Simulation summary

trigonal SrCCl [P-3m1], (0001) facet
functional: r²SCAN+rVV10
ionization energy: 3.53 eV

cubic GdNi4Au [F-43m]
functional: r²SCAN
net magnetic moment: 0.93 μB/atom